Calculated properties

According to r2SCAN+rVV10, the reaction Ru(EtCp)2 → C14H17Ru* + H* (by C-H scission; Ru(EtCp)2 = bis(ethylcyclopentadienyl)ruthenium) at a full inhibitor layer of trimethoxy(propyl)silane (bound by Si(nPr)(OMe)3 → SiC6H15O3* + ½ H2; 1.9 per nm²), less one molecule per cell, on clean Ru(0001) (A = 1.57 nm² per cell) has a Bader partial charge on the reacting Ru atom in the transition-state structure of 0.07 e, a Bader partial charge on the reacting C atom in the transition-state structure of -0.32 e and a Bader partial charge on the reacting H atom in the transition-state structure of -0.03 e.